Simulation summary

ordered Sn0.5Si0.125Ge0.375 in No. 156 / DFT-LDA / density of states within about 0.2 eV of the Fermi energy: 0.093 states/eV per atom
As3B4In4Sb5 in No. 25, under uniaxial strain of -1.5% in the [100] direction / r²SCAN / density of states within about 0.4 eV of the Fermi energy: 0.157 states/eV per atom / energy relative to the unstrained structure: 1.286 meV atom⁻¹ / stress along the uniaxial loading direction (positive for tension): -1.032 GPa
MoSeO4 in Cmmm / GGA-PBEsol (remark: not the ground state) / enthalpy of formation: -1.16 eV/atom
Cu3Pt in No. 166 / GGA-PBEsol / cell volume per atom: 12.5 Å^3/atom
ordered Mg0.2Hg0.8S in No. 82, under uniaxial strain of +3% in the [110] direction / HSE / calculated lowest direct band-gap energy E_dir: 1.104 eV
C5Mo2Ta3 in No. 71 / DFT-LDA / density of states within about 0.2 eV of the Fermi energy: 0.454 states/eV per atom
Ba2NbO6Ti in No. 123 / SevenNet-l3i5 (machine-learned potential) / incompressibility: 156 GPa
Sc3AlIn2N6 in P31m, on the lattice of Ga3AlIn2N6 / r²SCAN / minimum optical phonon frequency ω_min at the Γ point (imaginary modes negative): 113.7 cm⁻¹ / average high-frequency dielectric constant: 5.796 / directionally averaged long-wavelength refractive index: 2.408 / optical anisotropy Δn (ne − no): 0.028
calcium chloride (CaCl2) in No. 166 / HSE / calculated lowest direct band-gap energy E_dir: 6.880 eV; vs expt.: CaCl2 (Pnnm): band gap 10.5 eV (single crystal, XPS and quantum yield)
Na2GeS3 in Cmc21 / DFT-LDA / average electron effective mass: 0.38 mₑ
Si3Ge5 in P-43m, -0.5% biaxial strain in the (001) plane / DFT-LDA / energy relative to the unstrained structure: 0.512 meV atom⁻¹ / avg. in-plane stress (+ = tension): -0.798 GPa
GeSi3O8 in C2, -2.4% uniaxial strain along [100] / GGA-PBEsol / largest O–ligand distance in the first coordination shell: 1.762 Å